Calculated properties

Within r2SCAN+rVV10, Cd3Se2Te in P-3m1 is found to have a density of electronic states g(E) within roughly 0.2 eV on either side of the Fermi level of 0.173 states/eV per atom, a G_VRH of 29.65 GPa, a Young's modulus (Voigt–Reuss–Hill average) of 77.50 GPa, a Poisson's ratio (Hill) of 0.307, a polycrystalline longitudinal elastic wave velocity v_l of 3.882 km/s and a transverse wave speed c_T in a polycrystalline solid of 2.050 km/s.
Within r2SCAN meta-GGA, A15 V3Sn in Pm-3n (-3.6% uniaxial strain along [111]) is found to have a density of electronic states g(E) within roughly 0.2 eV on either side of the Fermi level of 1.270 states/eV per atom, a strain energy per atom of 3.264 meV atom⁻¹ and a stress along the uniaxial loading direction (positive for tension) of -2.299 GPa.
Within optB88-vdW, CuTa2W2 in I4/mmm is found to have a density of electronic states g(E) within roughly 0.2 eV on either side of the Fermi level of 0.618 states/eV per atom.
HfFeBC in P4/nmm (+4.5% biaxial strain in the (001) plane, other dimensions held) was studied in DFT (PBEsol) (remark: not the ground state), where its density of electronic states g(E) within roughly 0.2 eV on either side of the Fermi level equals 0.393 states/eV per atom, its spin polarization ratio near the Fermi energy equals -52.58 %, its maximum spin magnetic moment on a single atom equals 1.420 μ_B, its E_MCA (positive: easy axis, negative: easy plane) equals 0.064 meV atom⁻¹, its K_u equals 0.915 MJ/m³ and its μ_orb of the most magnetic element equals 0.051 μ_B.